Calculated properties

4H-CSi, F interstitial defect complexed with Mg substituting for Si, Si_h site, net magnetic moment 1 μB when the charge is -2 and 0 μB when it is -3; DD-r²SCAN + one-dimensional multiphonon theory with HSE06 coupling (remark: one charge is never the lowest (negative U); the pair isn't bound at some charges; from an extrapolated curve; other routes probably dominate; such values missed their lab check badly, and real capture can be far faster); hole capture cross-section σp at 300 K via direct multiphonon emission, defect charge q = -3 before capture 4.9e-21 cm²